Calculated properties

Calculations on the neutral Au vacancy (V_Au) (site 2 of 2) in gold(I) iodide (AuI) (C2/m) (I-rich environment, 32 atoms per supercell) with PBEsol+D3(BJ) (remark: doubtful: it includes the strain energy of another functional's geometry) yield a formation energy E_f of -0.09 eV. With r2SCAN, we obtain for neutral Si on the Sn site (Si_Sn) (next to 1 Ge, 2 Si and 1 Sn) in Si4GeSn3 (Pmm2) (32-atom cell, chemical potentials of the pure elements) a formation energy E_f of -0.11 eV. With r2SCAN+rVV10, we obtain for the neutral Ta vacancy (V_Ta) in WTa2Ge3Si3 (C2) (27-atom cell, chemical potentials of the pure elements) a formation energy E_f of 2.59 eV. Calculations on neutral Co on the Mo site (Co_Mo) in CoIr2Mo (I4/mmm) (32-atom cell, chemical potentials of the pure elements) with r2SCAN yield a formation energy E_f of 1.24 eV. With LDA, we obtain for the neutral Pt vacancy (V_Pt) in Pd4PtSe8 (R-3m) (52-atom cell, chemical potentials of the pure elements) (remark: doubtful: it includes the strain energy of another functional's geometry) a formation energy E_f of 0.04 eV. Calculations on a neutral Na vacancy in NaIO3 (Pnma) (40-atom cell, from the pure elements) with r2SCAN+D3(BJ) yield a formation energy E_f of 5.58 eV. With AM05, we obtain for the neutral Ir vacancy (V_Ir) (4-fold site) in Sn4Ir3RhCa2 (P-4m2) (30-atom cell, chemical potentials of the pure elements) (remark: doubtful: it includes the strain energy of another functional's geometry) a formation energy E_f of 0.62 eV. Calculations on neutral interstitial C (C_i) in AlZnCu6 (P-6m2) (24-atom cell, chemical potentials of the pure elements) with PET-OMAD-S (machine-learned potential) yield a formation energy E_f of 2.56 eV. Calculations on the neutral Zr vacancy (V_Zr) in PZT 50/50 (Pb2ZrTiO6) (Cm) (40-atom cell, chemical potentials of the pure elements) with PBEsol yield a formation energy E_f of 13.78 eV. With PET-OMat-S (machine-learned potential), we obtain for the neutral Ge vacancy (V_Ge) (site 1 of 3) in Sn3Ge3Si8 (R3m) (42-atom cell, chemical potentials of the pure elements) a formation energy E_f of 3.44 eV. With PBEsol, we obtain for neutral In on the Au site (In_Au) (site 4 of 4) in In2CuAu9 (P4/mmm) (24-atom cell, chemical potentials of the pure elements) (remark: doubtful) a formation energy E_f of 0.00 eV. With LDA, we obtain for a neutral Hg-on-Zn antisite in CdHg2ZnTe4 (R3m) (32-atom cell, from the pure elements) (remark: doubtful: it includes the strain energy of another functional's geometry) a formation energy E_f of -0.03 eV. Calculations on a neutral B vacancy (site 2 of 5) in LiB6C (Amm2) (64-atom cell, from the pure elements) with r2SCAN yield a formation energy E_f of 5.44 eV. With PET-OMat-S+D3(BJ) (machine-learned potential), we obtain for the neutral Cd vacancy (V_Cd) in Ca2CdSbBi (Cmc2_1) (30-atom cell, chemical potentials of the pure elements) a formation energy E_f of 1.20 eV. Calculations on the neutral Al vacancy (V_Al) (next to 10 Al) in Al11RuY (P-1) (26-atom cell, chemical potentials of the pure elements) with HSE06 (remark: doubtful: it includes the strain energy of another functional's geometry) yield a formation energy E_f of -0.29 eV. With r2SCAN, we obtain for neutral Pt on the Sb site (Pt_Sb) in PtMgLiSb (F-43m) (32-atom cell, chemical potentials of the pure elements) a formation energy E_f of -0.29 eV. Calculations on neutral Mg on the Pt site (Mg_Pt) (site 3 of 5) in Pt12Mg3Ge (P4/mmm) (32-atom cell, chemical potentials of the pure elements) with optPBE-vdW (remark: doubtful: it includes the strain energy of another functional's geometry) yield a formation energy E_f of -0.73 eV. Calculations on neutral interstitial O (O_i) in Ge2Si5C (Amm2) (32-atom cell, chemical potentials of the pure elements) with PBEsol yield a formation energy E_f of -3.16 eV. Calculations on the neutral As vacancy (V_As) (4-fold site) in Zn2Mg2CsAs3 (P-4m2) (32-atom cell, chemical potentials of the pure elements) with PBEsol yield a formation energy E_f of 2.15 eV. Calculations on a neutral Ca vacancy (10-fold site) in Ca4Cu (P-1) (30-atom cell, Cu-rich) with vdW-DF-cx (remark: doubtful: it includes the strain energy of another functional's geometry) yield a formation energy E_f of 1.23 eV. With r2SCAN, we obtain for neutral Ag on the Pd site (Ag_Pd) (next to 2 Ag and 10 Pd) in AgPd3 (Cmmm) (Ag-rich environment, 32 atoms per supercell) a formation energy E_f of -0.15 eV. With HSE06, we obtain for neutral Te on the S site (Te_S) in Zn4SSeTe2 (I-4) (32-atom cell, chemical potentials of the pure elements) (remark: doubtful: it includes the strain energy of another functional's geometry) a formation energy E_f of 0.88 eV. With MS1, we obtain for neutral Al on the Si site (Al_Si) in Al2LaSi2 (P-3m1) (45-atom cell, chemical potentials of the pure elements) (remark: doubtful: it includes the strain energy of another functional's geometry) a formation energy E_f of 0.65 eV. With HSE06+D3(BJ), we obtain for neutral Hf on the Ta site (Hf_Ta) in TaHf2S5Te (P3m1) (36-atom cell, chemical potentials of the pure elements) (remark: doubtful: it includes the strain energy of another functional's geometry) a formation energy E_f of -2.31 eV.